First-principles data

With MACE-MPA-0 (machine-learned potential), we obtain for Pb₄SnS₃Se₂ in I4/mmm ((110) biaxial strain, ε = +1.2%) an energy relative to the unstrained cell of 2.788 meV/atom and a mean in-plane stress, positive in tension of 1.274 GPa.